With LDA, we obtain for GeSSe [I2_12_12_1, no. 24] (remark: doubtful: it relaxed to a cell whose proportions differ from the given one's by over 8%) a volume of 23.7 Å³/atom.
With HSE06, we obtain for ordered Ge0.625Si0.375 [Cm, no. 8] a volume of 21.8 Å³/atom.
With r2SCAN+D3(BJ)-ATM, we obtain for ordered In1.5Ga0.5S3 [R3, no. 146] a volume of 21.0 Å³/atom.
Calculations on Cu2YCaGe2 [P-3m1, no. 164] with r²SCAN (remark: doubtful: it relaxed to a cell whose proportions differ from the given one's by over 8%) yield a volume of 20.0 Å³/atom.